Mo3S2SeTe3 in Cm, at p = 6 GPa by HSE06+D3(BJ) => computed bandgap energy 0.80 eV
BiBrCaMg in R-3m by HSE06+D3 => computed bandgap energy 1.96 eV
CsCo2P2 in I4/mmm by DFT (LDA) => computed bandgap energy 0.00 eV
HfZrN2O in I4mm by DFT-HSE06 => computed bandgap energy 2.62 eV